Computed values

DFT (r2SCAN) predicts that an O atom (bonded to 3 In and 1 Ga; 2.52 Å from the defect) at an O vacancy with one H 2.1 Å away (charge -1; as H on metal; the missing O was bonded to 2 In, 1 Ga and 1 Zn; the metals nearest to the vacant site are In at 1.3 Å, In at 2.1 Å, Ga at 2.3 Å, Zn at 2.7 Å and Ga at 3.4 Å) in amorphous phase of InGaZnO4 (3 K/ps quench) (remark: such values missed their lab check; a learned potential made the glass; metals trap two of the electrons, and in HSE06 such forms are almost never as stable as charge +1) has a quadrupole coupling C_Q of ¹⁷O of -3.15 MHz and a field-gradient asymmetry η of 0.39. LAK on r²SCAN geometries predicts that an O atom (bonded to 1 In and 3 Zn; 2.79 Å from the defect) at an O vacancy with one H 4.0 Å away (charge -1; as H on metal; the missing O was bonded to 2 Ga and 2 Zn; the metals nearest to the vacant site are Ga at 1.3 Å, Zn at 1.8 Å, Zn at 2.0 Å, Zn at 3.1 Å and Ga at 3.6 Å) in In-Ga-Zn oxide (amorphous, 1:3:6 metal atomic ratio) (remark: such values missed their lab check; a learned potential made the glass; metals trap two of the electrons, and in HSE06 such forms are almost never as stable as charge +1; includes a lasting rearrangement of the glass) has a quadrupole coupling C_Q of ¹⁷O of 3.50 MHz. DFT (r2SCAN) predicts that an O atom (bonded to 2 Ga and 1 Zn at 1.82 to 2.05 Å) in amorphous Ga-Zn mixed oxide with a molar Ga-to-Zn ratio of 2:1 (defect-free, quenched sample 6) (remark: such values missed their lab check; a learned potential made the glass) has a quadrupole coupling C_Q of ¹⁷O of -4.91 MHz and a field-gradient asymmetry η of 0.89. HSE06 on r²SCAN geometries predicts that an O atom (bonded to 4 Zn at 1.96 to 2.09 Å) in amorphous Ga-Zn mixed oxide with a molar Ga-to-Zn ratio of 1:2 (defect-free, quenched sample 3) (remark: such values missed their lab check; a learned potential made the glass) has a quadrupole coupling C_Q of ¹⁷O of -1.70 MHz. HSE06 on r²SCAN geometries predicts that an O atom (bonded to 3 In and 1 Ga; 3.14 Å from the defect) at an O vacancy (charge 0; the missing O was bonded to 3 In and 1 Ga; nearest metals In at 1.7 Å, In at 2.0 Å, In at 2.4 Å, Ga at 2.4 Å and Ga at 3.4 Å) in amorphous In-Ga mixed oxide with a molar In-to-Ga ratio of 1:1 (remark: such values missed their lab check; a learned potential made the glass; the sign means little, as η is near 1) has a quadrupole coupling C_Q of ¹⁷O of -3.57 MHz. HSE06 on r²SCAN geometries gives an O atom (bonded to 2 In and 1 Zn; 3.15 Å from the defect) at an O vacancy holding one H (charge +1; as H on metal; the missing O was bonded to 4 Zn; nearest metals Zn at 1.9 Å, Zn at 1.9 Å, Zn at 2.4 Å, Zn at 3.1 Å and Zn at 3.2 Å) in amorphous In-Zn mixed oxide with a molar In-to-Zn ratio of 1:2 (remark: such values missed their lab check; a learned potential made the glass) a quadrupole coupling C_Q of ¹⁷O of 4.37 MHz. HSE06 on r²SCAN geometries gives an O atom (bonded to 4 In; 3.84 Å from the defect) at an O vacancy with one H 4.4 Å away (charge -1; as H on metal; the missing O was bonded to 2 In and 2 Zn; the metals nearest to the vacant site are In at 1.8 Å, In at 2.0 Å, Zn at 2.2 Å, Zn at 3.2 Å and In at 3.5 Å) in amorphous In-Zn mixed oxide with a molar In-to-Zn ratio of 2:1 (remark: such values missed their lab check; a learned potential made the glass; the structure isn't a minimum in HSE06; it may ionize in a larger cell; metals trap two of the electrons, and in HSE06 such forms are almost never as stable as charge +1) a quadrupole coupling C_Q of ¹⁷O of -2.98 MHz. LAK on r²SCAN geometries gives an O atom (bonded to 4 In; 3.28 Å from the defect) at an O vacancy (charge +2; the missing O was bonded to 1 In and 2 Zn; nearest metals In at 2.2 Å, Zn at 2.3 Å, Zn at 2.5 Å, In at 3.2 Å and In at 3.7 Å) in amorphous In-Zn mixed oxide with a molar In-to-Zn ratio of 5:1 (remark: such values missed their lab check; a learned potential made the glass) a quadrupole coupling C_Q of ¹⁷O of 2.92 MHz.